Calculated properties

V5Mo3 (space group P4/mmm, #123), +2.4% [001] uniaxial strain
functional: CHGNet 0.3.0 (machine-learned potential)
average volume per atom: 14.2 A^3/atom

Ir2AgCu4 (space group R3m, #160)
functional: r²SCAN
density: 13.31 g/cc
average nearest-neighbor distance: 2.565 Å
lattice parameter a: 2.670 Å
lattice constant c: 45.24 Å
average Ir-site bond length (12 nearest neighbors): 2.687 Å